First-principles data

DFT-PBEsol run on Mg₂LuAu₂Ga₂ (R3̄m), constrained to the Mg₂ScAu₂Ga₂ lattice finished: electronic DOS in a window of about ±0.2 eV centered on the Fermi energy = 0.319 states/eV per atom
DFT-PBEsol run on RhAl₂Cu₂ (P4/m), under biaxial strain of -0.5% in the (001) plane finished: length of lattice vector a = 6.187 angstrom, c = 3.375 angstrom, D_calc = 7.301 g/cc, average nearest-neighbour interatomic distance = 2.548 angstrom, shortest Cu–X distance (X in the first shell) = 2.530 angstrom
HSE06+BSE run on CBrN (Pmmn), constrained to the CClN lattice finished: lowest direct exciton binding energy = 1.621 eV, lowest bright exciton energy = 4.494 eV, RI at 589 nm (incl. excitons) = 1.922
r2SCAN+rVV10 run on BiFeO3 (P4mm), +3% uniaxial strain along [100], other dimensions held finished: largest local spin magnetic moment μ_spin = 3.948 Bohr magnetons, E(ε) − E(0) = 6.995 meV atom⁻¹, longitudinal stress in uniaxial tension (+) or compression (−) = 6.021 GPa; vs observed: unstrained BiFeO3 (perovskite, R3c): ordered moment = 3.7 μB (for Fe, neutron diffraction)
rev-vdW-DF2 run on ordered Hf₀.₂₅Zr₀.₇₅Se₁.₅Te₀.₅ (P3m1), at a pressure of 4.5 GPa finished: atomic volume = 23.6 Å³/atom
DFT-r2SCAN run on ordered Sn₀.₅Si₀.₅O₂ (P312), under biaxial strain of -3% in the (0001) plane finished: perpendicular strain ε_⊥ along the (0001) normal = 1.332 %
DFT-HSE06 run on Cs₂SiS₃ (C2/m), [100] axis strained uniaxially by +2% (remark: doubtful) finished: hole effective mass m_h* harmonically averaged over directions = 2.394 m_e
r2SCAN+SOC run on Sr₂Ir₄InGe₃ (P4̄m2) (remark: doubtful: it includes the strain energy of another functional's geometry) finished: E_f = -0.57 eV atom⁻¹
DFT (LDA) run on Nb₂Ni (Cmmm), Cmmm ordering finished: calculated bandgap energy = 0.00 eV
DFT-r2SCAN run on In₃PAs₂ (I4̄m2) finished: atomic volume = 27.5 Å³/atom
SCAN run on SnPb₃O₆ (R3) finished: hole effective mass m_h* harmonically averaged over directions = 1.163 m_e
PET-OMat-S (machine-learned potential) run on Hf2WCo3AlGe2 (Pm) finished: lowest zone-center optical phonon frequency (negative if imaginary) = 59.36 cm^-1
EAM (force field) run on AlTi₄W₅ (P4/mmm) (remark: doubtful: it relaxed to a cell whose proportions differ from the given one's by over 8%) finished: bulk modulus B_0 = 233 GPa
DFT-PBEsol run on AcAgTeO₆ (P312) (remark: doubtful: the cells may be in different spin or electronic states, so their differences needn't come from the stated change) finished: E_f = -1.52 eV atom⁻¹
PET-OMat-S+D3(BJ) (machine-learned potential) run on C₉H₅N (P1̄), at a pressure of 0.5 GPa finished: lowest zone-center optical phonon frequency (negative if imaginary) = 48.92 cm^-1
DFT-PBEsol run on Mn₂Rh₃Ge (P3̄m1) finished: E_f = -0.34 eV atom⁻¹
SCAN+rVV10 run on CaMgGa₄ (P6/mmm) finished: electronic DOS in a window of about ±0.2 eV centered on the Fermi energy = 0.381 states/eV per atom
MACE-MPA-0 (machine-learned potential) run on Sr₂PtNi₃ (R3̄m) finished: lowest zone-center optical phonon frequency (negative if imaginary) = 74.42 cm^-1
DFT-PBEsol run on Ir₃Al (I4/mcm), +2% (001) biaxial strain, out-of-plane dimension fixed finished: electronic DOS in a window of about ±0.2 eV centered on the Fermi energy = 0.847 states/eV per atom, E(ε) − E(0) = 22.18 meV atom⁻¹, avg. in-plane stress (+ = tension) = 12.10 GPa
DFT-PBEsol run on SrCdGeSe₄ (Ama2) finished: calculated direct gap E_g,dir = 1.377 eV; vs observed: band gap = 1.9 eV (orthorhombic)
r2SCAN-L run on TlOBr (Pmmn), constrained to the TlOCl lattice finished: calculated direct gap E_g,dir = 0.965 eV
DFT (LDA) run on rock-salt indium monoarsenide (Fm3̄m) (remark: doubtful) finished: elastic tensor component C11 = 162.1 GPa
DFT-r2SCAN run on infinite-layer CaFeO₂ (P4/mmm) finished: calculated bandgap energy = 0.00 eV
PET-OMat-S (machine-learned potential) run on MoIrCuAl₅ (P3m1) finished: elastic tensor component C44 = 53.92 GPa, ν_VRH = 0.351, aggregate compressional wave velocity V_P = 5.414 km s⁻¹, polycrystalline transverse sound velocity = 2.593 km s⁻¹, elastic-constant Debye temperature T_D = 348.6 K